DFT results

- SnHgSeTe (R3m), sheet, 2 layers: LDA (remark: doubtful) work function 4.59 eV
- Co, (001) film, about 14 Å thick, with Ni for the outermost Co: PBE work function 4.79 eV